crystal  space group  case  method  result
AgPt2  P3  -  PBEsol  electronic density of states near the Fermi level (within about 0.4 eV) 0.855 states/eV per atom
Cs2SnTe4Zn  I-42m  (100) facet, slab thickness = 18.0 Å  r2SCAN+SOC  ionization potential (IP) 5.13 eV